* zinc-blende CoO [F-43m]: Boltzmann equation in r²SCAN+U+rVV10 (remark: without scattering by spins) κ_lat along the lowest-conductivity axis (T = 300 K, BTE, r²SCAN+U) 68.66 W/(m K), κ_L,max/κ_L,min at 300 K from the r²SCAN+U phonon BTE 1.00, average lattice thermal conductivity at 300 K (dispersion-corrected r2SCAN+U) 68.7 W/(m K)
* VMg₄O₅ [I4/m]: Boltzmann equation in r²SCAN+U (remark: without scattering by spins) κ_lat along the lowest-conductivity axis (T = 300 K, BTE, r²SCAN+U) 33.13 W/(m K), average lattice thermal conductivity at 300 K (r2SCAN+U) 33.6 W/(m K)
* V₃Ca₂O₈ [C2/m]: Boltzmann equation in r²SCAN+U+rVV10 (remark: without scattering by spins) κ_lat along the lowest-conductivity axis (T = 300 K, BTE, r²SCAN+U) 6.08 W/(m K), κ_L,max/κ_L,min at 300 K from the r²SCAN+U phonon BTE 1.19, Tr(κ_ph)/3 at 300 K from the phonon Boltzmann equation at the r2SCAN+U level 6.50 W/(m K), r²SCAN+rVV10+U κ_l,avg at T = 300 K and grain size d = 50 nm 3.9 W/(m K)